Computed values

[TASK] Al on Si's site near the interface of SiO2 on the polar faces of Al0.25Ga0.75N, 1.3 Å into the amorphous SiO2 from interface 2, the N face, (000-1), of Al0.25Ga0.75N against SiO2, at a site bonded to 1 N + 3 O (remark: one site in one model; one charge is only metastable; involves a charge at which the stack's own anions bond to each other; the same calculation in HSE06 missed its lab check): transition level above valence band of Al0.25Ga0.75N (+1/0) = -0.28 eV